Computed values

According to HSE06 (partly with r2SCAN force constants) + T-matrix and Boltzmann transport, interstitial Mg in 3C-SiC (F-43m) (charge +2, no free-carrier scattering, 1e20 defects/cm³) (remark: the same calculation in r2SCAN missed its lab check on dopants that give free carriers; the defect's scattering is probably a little low) has an average inverse relaxation time for phonon-defect scattering at 2 THz (force-constant change ΔK only) of 0.089 ns⁻¹, an average inverse relaxation time for phonon-defect scattering at 3 THz (force-constant change ΔK only) of 0.52 ns⁻¹, an average inverse relaxation time for phonon-defect scattering at 4 THz (force-constant change ΔK only) of 1.9 ns⁻¹, an average inverse relaxation time for phonon-defect scattering at 6 THz (force-constant change ΔK only) of 12 ns⁻¹, an average inverse relaxation time for phonon-defect scattering at 8 THz (force-constant change ΔK only) of 67 ns⁻¹ and an average inverse relaxation time for phonon-defect scattering at 12 THz (force-constant change ΔK only) of 190 ns⁻¹.

At the optB88-vdW//rev-vdW-DF2 level, *CH3NC(CH3)NCH2 + *O → *CH3NC(CH3)NCH + *OH on Ru(0001) (remark: the same calculation in rev-vdW-DF2 missed its lab check) shows an activation energy relative to the separately adsorbed reactants of 1.63 eV.

At the a mean-field microkinetic model on r2SCAN+rVV10//rev-vdW-DF2 (worse than guessing on published processes) level, thermal atomic layer deposition of MoSi2 from Mo(PF3)6 followed by SiH4 on the Si-terminated (112) surface of tetragonal MoSi2 (doses: 10 Pa for 2 s then 100 Pa for 10 s, with 5 s purges) (remark: this model missed its lab check; saturation is unsure, as dense layers rebuild the surface; no growth of MoSi2; that may be false, as this functional puts deposition too far uphill) shows a net Mo gain per ALD cycle at a substrate temperature of 100 °C of 0.00 atoms/nm², a net Si gain per ALD cycle at a substrate temperature of 100 °C of 0.00 atoms/nm², a net Mo gain per ALD cycle at a substrate temperature of 200 °C of 0.00 atoms/nm², a net Si gain per ALD cycle at a substrate temperature of 200 °C of 0.00 atoms/nm², a net Mo gain per ALD cycle at a substrate temperature of 300 °C of 0.00 atoms/nm² and a net Si gain per ALD cycle at a substrate temperature of 300 °C of 0.00 atoms/nm².

At the HSE06 hybrid DFT level, interstitial H in amorphous In-Ga oxide (In:Ga = 1:1) (mean over 8 sites with 1 In + 1 Ga around the hydroxyl's O) (remark: a learned potential made the glass; not checked against measurements) shows a lowest one-hop O–O proton transfer barrier, q = +1 of 0.81 eV.

At the PBEsol on HSE06 geometries level, Al on Ti's site next to a vacancy of O in rutile TiO2 (P42/mnm) (charge +2, spin 1/2, about C1 symmetry, nucleus: O with 2 Ti at 1.86 to 2.12 Å and 1 Al at 1.89 Å, 2.58 Å from the atom with the most spin) (remark: the sign means little, as η is near 1) shows a quadrupolar coupling constant χ of oxygen-17 of -1.58 MHz.

At the optB88-vdW//rev-vdW-DF2 level, the reaction N2* → 2 N* on Al-terminated θ-CuAl2(001) (remark: not checked against measurements; the surface itself rearranges) shows a reaction energy with each species adsorbed separately of -2.65 eV.

According to RPBE//r2SCAN+rVV10, AlN(10-10), with one F on each top Al and one H on each top N, after adsorbing 2.2 HF per nm² (0.93 nm² cell) (remark: a rebuilt layer, which a real surface needn't reach) has a surface-modification-induced change in vacuum level relative to the electrostatic potential at the slab center of -1.37 eV.

According to r2SCAN-D4//ωB97X-D3(BJ), the gas-phase reaction MoOF4 + SiF(OSiH3)3 → Mo(OSi(OSiH3)3)F5 (second reactant: a molecular model of a fluoride; surface modeled: silica) (remark: not checked against measurements) has a ΔHr(T = 298 K) of 12.7 kJ/mol.